DFT results

Sc3Pt2In in P4/mmm | r²SCAN | calculated band gap with spin-orbit coupling: 0.00 eV
V3FePt12 in P4/mmm, no. 123 | r²SCAN | plasma frequency: 3.35 eV | rms Fermi velocity: 2.58 ×10⁵ m/s | resistivity times mean free path: 13.2 ×10⁻¹⁶ Ω m² | lowest plasma frequency: 2.43 eV | highest plasma frequency: 3.73 eV | resistivity times mean free path along best axis: 10.8 ×10⁻¹⁶ Ω m²
BiMgIO6 in P312, no. 149 | r2SCAN shifted to the HSE06 gap | refractive index at long wavelengths: 2.09 | electronic permittivity: 4.37 | refractive index at 589 nm: 2.17 | birefringence at long wavelengths: 0.015 | birefringence at 589 nm: 0.019 | Abbe number: 16
LaScGa6 in P4/mmm, no. 123 | r²SCAN | plasma frequency: 5.87 eV | rms Fermi velocity: 7.47 ×10⁵ m/s | resistivity times mean free path: 11.6 ×10⁻¹⁶ Ω m² | lowest plasma frequency: 5.80 eV | highest plasma frequency: 6.00 eV | resistivity times mean free path along best axis: 10.9 ×10⁻¹⁶ Ω m²
Ni7AlAs2 in I4/mmm, no. 139 | r²SCAN | bulk modulus: 181 GPa
Ni2O(BO3) in Pnma, no. 62 | r2SCAN+U | mean Bader charge (Ni): 1.43 e | mean Bader charge (B): 2.41 e | mean Bader charge (O): -1.32 e
Sc2Rh2In in Immm, no. 71 | r²SCAN | nearest neighbours (Rh–Rh): 2.60 Å | nearest neighbours (Rh–In): 2.69 Å | nearest neighbours (Sc–Rh): 2.69 Å
C21H15FO2S in P21, no. 4 | r2SCAN+rVV10 | field gradient Vzz (S): -19.8 ×10²¹ V/m² | field gradient's asymmetry (S): 0.20 | quadrupole coupling size (S): 33.2 MHz | highest NQR line (S): 16.7 MHz | field gradient Vzz (F): 27.0 ×10²¹ V/m² | field gradient's asymmetry (F): 0.19
Ce3FeAlS7 in P63 | HSE06 | calculated least direct gap: 2.84 eV
La2Pt3AlSi4 in P-4m2, no. 115 | r²SCAN | interband ε2 (0.5 eV): 49 | interband ε2 (0.75 eV): 29 | interband ε2 (1 eV): 23 | interband ε2 (1.25 eV): 16 | interband ε2 (1.5 eV): 15 | interband ε2 (2 eV): 14
RbNpS2 in R-3m, no. 166 | r2SCAN+rVV10 | mean electron mass: 0.45 electron masses
KNa2RhF6 in P21/c, no. 14 | HSE06 | calculated band gap: 4.7 eV
aluminium oxyfluoride (AlOF) in P21/c, no. 14 | r²SCAN | quadrupole coupling size (O): 2.87 MHz | highest NQR line (O): 0.837 MHz | field gradient Vzz (F): 11.0 ×10²¹ V/m² | field gradient's asymmetry (F): 0.39
Sr2WN3 in P-1 | r²SCAN | hole mass (at 29° from a): 2.5 m_e | hole mass (at 11° from [1−11]): 7.0 m_e | hole mass (at 24° from [1−1−1]): 16 m_e
CaYMn2O6 in Pmn21, no. 31 | r2SCAN+U | site moments (Mn): 3.11 μB
Mn(VO)2(PO4)2 in P21/c, no. 14 | r2SCAN+U | volume: 12 Å³ per atom
CsCuScS3 in Cmcm, no. 63 | HSE06 | calculated band gap: 0.3 eV
C13H15IO4 in P1, no. 1 | r2SCAN+rVV10 shifted to the HSE06 gap | onset of direct absorption at 1 per μm: 5.17 eV | calculated onset above band gap: 0.40 eV | onset of direct absorption at 10 per μm: 5.52 eV | direct absorption at 589 nm: 0.00 per μm | efficiency of an ideal solar cell 0.5 μm thick by direct absorption: 0.0 %
cesium octafluororhenate(VII) (CsReF8) in P4/nmm, no. 129 | r²SCAN | shear modulus: 5.8 GPa | Young's modulus: 15.4 GPa | Poisson ratio: 0.34 | density: 4.95 g/cm³ | hydrostatic bulk modulus: 15.4 GPa | universal anisotropy index: 1.4
HfZrNi in Ima2, no. 46 | r²SCAN | width of hyperbolic range: 0.00 eV | mean interband ε2 from 800 to 2500 nm: 68
AlTi2O4 in I-4, no. 82 | r2SCAN+U (remark: elastically unstable) | elastic constant (C16): -3.8 GPa
C13H13ClO5 in C2, no. 5 | HSE06 | calculated least direct gap: 3.99 eV | calculated band gap with spin-orbit coupling: 3.99 eV
Ta2Ru5SnB2 in P4/mbm, no. 127 | r²SCAN | colour CIELAB (L*): 77 | colour CIELAB (a*): 1 | colour CIELAB (b*): 0.00 | colour CIELAB (C*): 1
C18H10Cl2N2O4 in P21/c, no. 14 | r2SCAN+rVV10 | energy of formation: -0.2 eV per atom